According to rVV10, the neutral arsenic vacancy (V_{As}) in AsScSeY (R3m) (28-site supercell) has a density of states within about 0.4 eV of the Fermi energy of 0.544 states/eV per atom.
According to HSE06, AsIn6P5 (C2) has a lattice parameter a of 13.27 Å, a unit cell dimension b of 5.932 Å, a unit-cell edge length c of 8.397 Å, a mass density of 4.865 g/cc, an average nearest-neighbor distance ⟨dNN⟩ of 2.561 Å and a lattice angle β of the conventional cell of 108.4 degrees.
According to r2SCAN, the neutral indium vacancy (V_{In}) (site 2 of 3) in CsIn5S8 (C2/m) (28-site supercell) has an average displacement of first-nearest-neighbor atoms away from the defect site of 0.367 Å and a maximum host-atom displacement Δr_max of 1.797 Å.
At the PBEsol level, a substitutional aluminum impurity at the zinc site (Al_{Zn}) in AgInPdZn (F-43m) (1/8 substitution) (remark: doubtful) shows a substitution energy of -0.27 eV.
According to HSE06, the (0001) facet of AgCo2Sn4 (R-3m) (9.0 Å thin film) has a work function Φ of 4.21 eV.
At the r2SCAN level, a substitutional arsenic impurity at the germanium site (As_{Ge}) in GeNiZr (P4/nmm) (1/8 substitution) shows a substitution energy of -0.63 eV.
According to EAM (force field), the (11-20) surface of PtAu2 (P-3m1) (7.1 Å film) has a specific surface energy of 0.74 J/m².
At the r2SCAN level, the (010) surface of Zr3MoC2N2 (Cm) (8.0 Å film) shows a work function Φ of 3.02 eV.
At the HSE06 level, W substituting for Ta in Cr2Ta2C3 (P-1) (1 in 10) shows a substitution energy of 1.85 eV.
According to r2SCAN, the neutral tantalum vacancy (V_{Ta}) in GaSbTa6 (Pm-3) (32-site supercell) has an average displacement of first-nearest-neighbor atoms away from the defect site of 0.012 Å and a maximum host-atom displacement Δr_max of 0.193 Å.
According to LDA, Y substituting for Ca in Ca2MgCu4Si3 (C222) (1 in 6) has a density of states within about 0.4 eV of the Fermi energy of 0.416 states/eV per atom.
According to HSE06, GeO4Ti (I4_1md) has a calculated maximum bandgap in the neighbourhood of the Fermi energy of 3.168 eV and a calculated gap between the highest occupied and lowest unoccupied levels of 3.168 eV.